DFT results

| formula | system | theory | remark | frequency of the highest harmonic H mode [cm-1] | Bader charge of H [e] |
|---|---|---|---|---|---|
| H-occupied O vacancy in amorphous Sn-Zn oxide with Sn:Zn = 1:2 | defect charge -1, H bridging Sn and Zn at 1.73 and 2.13 Å respectively, H to nearest O 2.55 Å | r2SCAN meta-GGA | a learned potential made the glass; this method's wavenumbers just missed their lab check | 1839 | -0.39 |
| H-occupied O vacancy in amorphous Sn-Zn oxide with Sn:Zn = 1:1 | charge: -1, H–Sn bond: 1.73 Å, nearest O to H: 2.91 Å | r2SCAN meta-GGA | a learned potential made the glass; this method's wavenumbers just missed their lab check | 1797 | -0.38 |
| H_i defect in amorphous In-Ge oxide, cation ratio In:Ge = 5:1 | -1 charge state, H–In bond lengths 1.89 Å and 2.00 Å, shortest H···O distance 2.72 Å | r2SCAN meta-GGA | a learned potential made the glass; this method's wavenumbers just missed their lab check | 1361 | -0.46 |
| interstitial H in amorphous In-W oxide (In:W = 5:1) | charge -1, with H bonded to In at 1.84 Å, In at 1.98 Å, and 2.61 Å from the nearest O | r2SCAN meta-GGA | a learned potential made the glass; this method's wavenumbers just missed their lab check | 1600 | -0.45 |
| a-Al-Sn-Zn-O (Al:Sn:Zn = 1:2:4) containing an H_i defect | charge: -1, H–Sn bond: 1.71 Å, nearest O to H: 2.46 Å | r2SCAN meta-GGA | a learned potential made the glass; this method's wavenumbers just missed their lab check | 1837 | -0.33 |
| O vacancy occupied by a single H atom in amorphous In-Sn-Zn-O (In:Sn:Zn = 1:1:1) | charge state -1, H–Sn bonds 1.76 and 2.22 Å, H–In bond 2.40 Å, shortest H–O distance 2.52 Å | r2SCAN meta-GGA | a learned potential made the glass; this method's wavenumbers just missed their lab check | 1648 | -0.42 |
| a-In-Sn-Zn-O (In:Sn:Zn = 4:1:1) containing an H_i defect | defect of charge -1, H–Zn/In/In bond distances 1.59/2.11/2.33 Å, distance from H to the closest O atom 2.29 Å | r2SCAN meta-GGA | a learned potential made the glass; this method's wavenumbers just missed their lab check | 1738 | -0.43 |
| H_i defect in amorphous In-Sn oxide, cation ratio In:Sn = 5:1 | -1 charge state, H–In bond lengths 1.87 Å and 1.89 Å, shortest H···O distance 2.69 Å | r2SCAN meta-GGA | a learned potential made the glass; this method's wavenumbers just missed their lab check | 1606 | -0.44 |
| a-In-Ga-Sn-O (In:Ga:Sn = 1:1:1) containing an H_i defect | defect charge -1, H bridging Sn and In at 1.79 and 1.81 Å respectively, H to nearest O 2.24 Å | r2SCAN meta-GGA | a learned potential made the glass; this method's wavenumbers just missed their lab check | 1914 | -0.40 |
| interstitial H in amorphous SnO2 | charge -1, with H bonded to Sn at 1.69 Å, and 2.15 Å from the nearest O | r2SCAN meta-GGA | a learned potential made the glass; this method's wavenumbers just missed their lab check | 1968 | -0.28 |
| a-In-W-Zn-O (In:W:Zn = 3:1:2) containing an H_i defect | -1 charge state, H–Zn bond lengths 1.64 Å and 1.79 Å, shortest H···O distance 2.67 Å | r2SCAN meta-GGA | a learned potential made the glass; this method's wavenumbers just missed their lab check | 1494 | -0.40 |
| interstitial H in amorphous In-Al-Zn oxide (In:Al:Zn = 3:1:2) | charge -1, with H bonded to In at 1.84 Å, Zn at 2.05 Å, and 2.37 Å from the nearest O | r2SCAN meta-GGA | a learned potential made the glass; this method's wavenumbers just missed their lab check | 1530 | -0.48 |